First-principles data

O on As's site in zinc-blende AlAs (F-43m) (charge +1, O relaxed off the site, no free-carrier scattering, 1e20 defects/cm³) was studied in HSE06 (partly with r2SCAN force constants) + T-matrix and Boltzmann transport (remark: the same calculation in r2SCAN missed its lab check on dopants that give free carriers), where its lattice thermal conductivity at 300 K (with only the defect's mass change) equals 60.0 W/(m K). An H atom (of a hydroxyl; nearest O at 0.987 and 1.76 Å; its O has Ga at 1.87 Å (which has 4 O), Ga at 2.22 Å (4 O), In at 2.36 Å (6 O)) at interstitial H (charge -1; as a hydroxyl; nearest metals Ga at 2.4 Å, Ga at 2.5 Å, In at 2.7 Å, In at 2.7 Å and Ga at 2.7 Å) in amorphous In-Ga-O with In:Ga = 1:1 was studied in HSE06 on r2SCAN geometries (remark: such values missed their lab check, which had only other elements; a learned potential made the glass; metals trap two of the electrons, and in HSE06 such forms are almost never as stable as charge +1; includes a lasting rearrangement of the glass), where its quadrupole coupling C_Q of ²H equals 0.230 MHz and its field-gradient asymmetry η equals 0.02. Within PBE0-D3(BJ)//ωB97X-D3(BJ), the gas-phase dissociative electron attachment e⁻ + SiFCl → SiCl + F⁻ (remark: not checked against measurements) is found to have a thermochemical threshold energy at 0 K of 2.91 eV. Within DFT-HSE06, N-site H in wurtzite InN (P6$_{3}$mc) (remark: a further charge may be stable; this method missed its lab check) is found to have a highest stable charge of 2 e and a lowest stable charge of 0.00 e.